Computed values

At the DFT (r2SCAN) level, Ca3LaGa2 (Pmc21) shows an interband ε2 (0.5 eV) of 37, an interband ε2 (0.75 eV) of 29, an interband ε2 (1 eV) of 30, an interband ε2 (1.25 eV) of 29, an interband ε2 (1.5 eV) of 25 and an interband ε2 (2 eV) of 17.

At the DFT (r2SCAN) level, Rh₅In₇ (I4mm) shows an interband ε2 (0.5 eV) of 101, an interband ε2 (0.75 eV) of 58, an interband ε2 (1 eV) of 36, an interband ε2 (1.25 eV) of 28, an interband ε2 (1.5 eV) of 24 and an interband ε2 (2 eV) of 17.

According to DFT (r2SCAN), MgZrTa (Cmme) has an interband ε2 (3 eV) of 13 and an interband ε2 (5 eV) of 9.4.

At the DFT (r2SCAN) level, DyCu4Au (F-43m) shows an interband ε2 (0.5 eV) of 165, an interband ε2 (0.75 eV) of 54, an interband ε2 (1 eV) of 22, an interband ε2 (1.25 eV) of 7.5, an interband ε2 (1.5 eV) of 6.8 and an interband ε2 (2 eV) of 12.

According to DFT (r2SCAN), W₂NiIr (Pmmm) has an interband ε2 (0.5 eV) of 85, an interband ε2 (0.75 eV) of 55, an interband ε2 (1 eV) of 38, an interband ε2 (1.25 eV) of 42, an interband ε2 (1.5 eV) of 37 and an interband ε2 (2 eV) of 34.

At the DFT (r2SCAN) level, ZrPd₇As₂ (I4/mmm) shows an interband ε2 (0.5 eV) of 33, an interband ε2 (0.75 eV) of 20, an interband ε2 (1 eV) of 19, an interband ε2 (1.25 eV) of 15, an interband ε2 (1.5 eV) of 26 and an interband ε2 (2 eV) of 29.

According to DFT (r2SCAN), Cu₇Ag (C2/m) has an interband ε2 (3 eV) of 6.5 and an interband ε2 (5 eV) of 6.5.

According to DFT (r2SCAN), TaRuPtCu (F-43m) has an interband ε2 (0.5 eV) of 49, an interband ε2 (0.75 eV) of 43, an interband ε2 (1 eV) of 42, an interband ε2 (1.25 eV) of 39, an interband ε2 (1.5 eV) of 41 and an interband ε2 (2 eV) of 21.

At the DFT (r2SCAN) level, ScSi₂ (I4₁/amd) shows an interband ε2 (3 eV) of 15 and an interband ε2 (5 eV) of 12.

At the DFT (r2SCAN) level, Pd₅AuP₂ (Immm) shows an interband ε2 (0.5 eV) of 82, an interband ε2 (0.75 eV) of 50, an interband ε2 (1 eV) of 37, an interband ε2 (1.25 eV) of 32, an interband ε2 (1.5 eV) of 25 and an interband ε2 (2 eV) of 13.

At the DFT (r2SCAN) level, Rh₂IrGe₄ (C2/m) shows an interband ε2 (3 eV) of 14 and an interband ε2 (5 eV) of 12.

At the DFT (r2SCAN) level, MnNi₄Zn₃ (R3̄m) shows an interband ε2 (3 eV) of 11 and an interband ε2 (5 eV) of 6.8.

According to DFT (r2SCAN), Ti₅InSb₂ (I4/mcm) has an interband ε2 (3 eV) of 14 and an interband ε2 (5 eV) of 9.5.

According to DFT (r2SCAN), TbCo2B2 (I4/mmm) has an interband ε2 (3 eV) of 8.8 and an interband ε2 (5 eV) of 8.1.

At the DFT (r2SCAN) level, Ho2ReB6 (Pbam) shows an interband ε2 (0.5 eV) of 21, an interband ε2 (0.75 eV) of 23, an interband ε2 (1 eV) of 20, an interband ε2 (1.25 eV) of 16, an interband ε2 (1.5 eV) of 12 and an interband ε2 (2 eV) of 12.

According to DFT (r2SCAN), SrAgGa₂Ge (Imm2) has an interband ε2 (0.5 eV) of 34, an interband ε2 (0.75 eV) of 23, an interband ε2 (1 eV) of 23, an interband ε2 (1.25 eV) of 19, an interband ε2 (1.5 eV) of 22 and an interband ε2 (2 eV) of 21.

At the DFT (r2SCAN) level, Y5MgRh6 (Immm) shows an interband ε2 (0.5 eV) of 97, an interband ε2 (0.75 eV) of 52, an interband ε2 (1 eV) of 35, an interband ε2 (1.25 eV) of 23, an interband ε2 (1.5 eV) of 16 and an interband ε2 (2 eV) of 11.

At the DFT (r2SCAN) level, TaRh3Ga2 (P4/mmm) shows an interband ε2 (3 eV) of 14 and an interband ε2 (5 eV) of 9.2.

According to DFT (r2SCAN), Sr₂Pd₆Sb₃ (P6̄2m) has an interband ε2 (0.5 eV) of 42, an interband ε2 (0.75 eV) of 36, an interband ε2 (1 eV) of 30, an interband ε2 (1.25 eV) of 28, an interband ε2 (1.5 eV) of 23 and an interband ε2 (2 eV) of 19.

According to DFT (r2SCAN), La₂PtAl₆ (P3̄m1) has an interband ε2 (0.5 eV) of 81, an interband ε2 (0.75 eV) of 50, an interband ε2 (1 eV) of 33, an interband ε2 (1.25 eV) of 30, an interband ε2 (1.5 eV) of 29 and an interband ε2 (2 eV) of 23.

According to DFT (r2SCAN), ZrCuInGa (Pmmm) has an interband ε2 (3 eV) of 16 and an interband ε2 (5 eV) of 13.

At the DFT (r2SCAN) level, CaZn₅ (P6/mmm) shows an interband ε2 (0.5 eV) of 95, an interband ε2 (0.75 eV) of 38, an interband ε2 (1 eV) of 14, an interband ε2 (1.25 eV) of 13, an interband ε2 (1.5 eV) of 14 and an interband ε2 (2 eV) of 27.

According to DFT (r2SCAN), PaPu2Zn6 (R-3m) has an interband ε2 (3 eV) of 15 and an interband ε2 (5 eV) of 7.6.

At the DFT (r2SCAN) level, HfWMn₂ (Fm3̄m) shows an interband ε2 (3 eV) of 31 and an interband ε2 (5 eV) of 12.

At the DFT (r2SCAN) level, Zr3ZnAl2 (P4/mmm) shows an interband ε2 (3 eV) of 15 and an interband ε2 (5 eV) of 8.9.

At the DFT (r2SCAN) level, Hf₂PtZn (Amm2) shows an interband ε2 (3 eV) of 10 and an interband ε2 (5 eV) of 10.

At the DFT (r2SCAN) level, Hf₄Mn (I4/m) shows an interband ε2 (0.5 eV) of 65, an interband ε2 (0.75 eV) of 47, an interband ε2 (1 eV) of 39, an interband ε2 (1.25 eV) of 23, an interband ε2 (1.5 eV) of 26 and an interband ε2 (2 eV) of 20.

At the DFT (r2SCAN) level, Zn₂InGa₄ (Immm) shows an interband ε2 (3 eV) of 8.6 and an interband ε2 (5 eV) of 1.7.

At the DFT (r2SCAN) level, LaIrPtGe₂ (P4/nmm) shows an interband ε2 (0.5 eV) of 29, an interband ε2 (0.75 eV) of 34, an interband ε2 (1 eV) of 28, an interband ε2 (1.25 eV) of 28, an interband ε2 (1.5 eV) of 22 and an interband ε2 (2 eV) of 14.

According to DFT (r2SCAN), hexagonal Pd2Ge (P-62m) has an interband ε2 (0.5 eV) of 27, an interband ε2 (0.75 eV) of 17, an interband ε2 (1 eV) of 17, an interband ε2 (1.25 eV) of 22, an interband ε2 (1.5 eV) of 22 and an interband ε2 (2 eV) of 25.

At the DFT (r2SCAN) level, TiTaB₄ (Immm) shows an interband ε2 (3 eV) of 13 and an interband ε2 (5 eV) of 8.6.

According to DFT (r2SCAN), Pd₇Al₂Si₂ (Imm2) has an interband ε2 (0.5 eV) of 59, an interband ε2 (0.75 eV) of 51, an interband ε2 (1 eV) of 39, an interband ε2 (1.25 eV) of 27, an interband ε2 (1.5 eV) of 21 and an interband ε2 (2 eV) of 20.